Simulation summary

Compound, Space group, Theory, Remark, Result
MgIn5Te8, No. 5, r²SCAN+rVV10, -, resistivity–mean free path product along the worst axis 169 ×10⁻¹⁶ Ω m²
CuPdO2, No. 47, r²SCAN+U, -, "optical dielectric constant (real part, 633 nm) 5.8; imaginary dielectric function ε2(633 nm) 9.7"
CsK2As, No. 225, r²SCAN+rVV10, -, "Cs 5p electron count per atom (filled states) 5.9; cesium 5p band centre (filled states only, valence band top at zero) -10.17 eV; K 3p electron count per atom (filled states) 6.0; potassium 3p band centre (filled states only, valence band top at zero) -14.92 eV; As 4s electron count per atom (filled states) 1.8; arsenic 4s band centre (filled states only, valence band top at zero) -8.40 eV"
TmZrSb, No. 139, r²SCAN, -, "optical dielectric constant (real part, 633 nm) 4.1; imaginary dielectric function ε2(633 nm) 13"
CrMnGaN, No. 164, r²SCAN, -, Fermi-level DOS projected onto Cr 3d orbitals (per eV per Cr atom) 1.00; Fermi-level DOS projected onto Mn 3d orbitals (per eV per Mn atom) 0.44; Fermi-level DOS projected onto Ga 4s orbitals (per eV per Ga atom) 0.041; Fermi-level DOS projected onto Ga 4p orbitals (per eV per Ga atom) 0.16; Fermi-level DOS projected onto N 2p orbitals (per eV per N atom) 0.13
Y8BiAs3Te4, R-3m, r²SCAN+rVV10, -, imaginary dielectric function ε2 (interband only) at 3 eV 7.3; imaginary dielectric function ε2 (interband only) at 5 eV 10
C14H10N2O2, No. 2, r²SCAN+rVV10, -, mean net atomic charge of C from Bader analysis 0.31 e; mean net atomic charge of H from Bader analysis 0.07 e; mean net atomic charge of O from Bader analysis -1.20 e; mean net atomic charge of N from Bader analysis -1.34 e
InPo, No. 160, r²SCAN+rVV10, -, imaginary dielectric function ε2 (interband only) at 3 eV 21; imaginary dielectric function ε2 (interband only) at 5 eV 8.4
La5Cu4As4O4Cl2, No. 139, r²SCAN, -, mean net atomic charge of La from Bader analysis 1.97 e; mean net atomic charge of Cu from Bader analysis 0.14 e; mean net atomic charge of As from Bader analysis -0.86 e; mean net atomic charge of O from Bader analysis -1.34 e; mean net atomic charge of Cl from Bader analysis -0.79 e
Y4GeBiSe2, No. 10, r²SCAN+rVV10, -, C46 18.6 GPa
TiCoNiRh, Pmmm, r²SCAN, -, imaginary dielectric function ε2 (interband only) at 0.5 eV 30; imaginary dielectric function ε2 (interband only) at 0.75 eV 22; imaginary dielectric function ε2 (interband only) at 1 eV 23; imaginary dielectric function ε2 (interband only) at 1.25 eV 25; imaginary dielectric function ε2 (interband only) at 1.5 eV 35; imaginary dielectric function ε2 (interband only) at 2 eV 50
NdTm3S6, P21/m, r²SCAN, 4f levels left out, ∂Eg/∂p -36.5 meV/GPa; theoretical band gap volume deformation potential 2.93 eV; theoretical volume deformation potential of the minimum direct band gap 2.93 eV; modulus of hydrostatic compression 80.3 GPa
RbAg5F8, No. 12, r²SCAN, -, Rb 4p electron count per atom (filled states) 6.0; occupied Rb 4p band centre relative to EF -9.17 eV; Ag 4d electron count per atom (filled states) 9.7; occupied Ag 4d band centre relative to EF -2.16 eV; F 2p electron count per atom (filled states) 5.7; occupied F 2p band centre relative to EF -3.82 eV
Sc3PdSi2, Pnma, r²SCAN, -, palladium electric field gradient (Vzz) 17.2 ×10²¹ V/m²; Pd-site field-gradient asymmetry parameter 0.22; magnitude of CQ(Pd) 274 MHz; highest pure quadrupole resonance frequency of palladium 81.6 MHz
Cs2LiMnBr5, No. 36, r²SCAN+U+rVV10, -, theoretical bandgap energy 4.0 eV
moganite (SiO2), -, r²SCAN, -, mean Bader basin volume V_Bader of Si 2.7 Å3; mean Bader basin volume V_Bader of O 17.6 Å3
Ca2RhIr4B4, No. 69, r²SCAN, -, color coordinate L* 75; CIE a* -2; b* coordinate in CIELAB colour space 4; CIELAB chroma C* 4
Ag3Sc(PO4)2, No. 12, r²SCAN, -, "O 2p electron count per atom (filled states) 5.0; oxygen 2p band centre (filled states only, valence band top at zero) -3.70 eV"
Sc3Mg3PdAu2, No. 189, r²SCAN, -, resistivity–mean free path product along the worst axis 19.1 ×10⁻¹⁶ Ω m²
SrMg2Ag9, No. 166, r²SCAN, -, Ag 4d electron count per atom (filled states) 9.9; occupied Ag 4d band centre relative to EF -4.98 eV
C15H12N2O6, No. 2, r²SCAN with spin–orbit coupling, -, r2SCAN-calculated gap including spin-orbit effects 2.92 eV
Mg2Co12P7, No. 174, r²SCAN, -, C11 332 GPa; C12 164 GPa; C13 145 GPa; C33 274 GPa; C44 111 GPa
Cs3TcF7, No. 127, r²SCAN, -, mean net atomic charge of Cs from Bader analysis 0.93 e; mean net atomic charge of Tc from Bader analysis 2.39 e; mean net atomic charge of F from Bader analysis -0.74 e
RbTlGeSeS2, C2/m, r²SCAN+rVV10, -, mean net atomic charge of Rb from Bader analysis 0.83 e; mean net atomic charge of Tl from Bader analysis 0.58 e; mean net atomic charge of Ge from Bader analysis 1.29 e; mean net atomic charge of Se from Bader analysis -0.81 e; mean net atomic charge of S from Bader analysis -0.95 e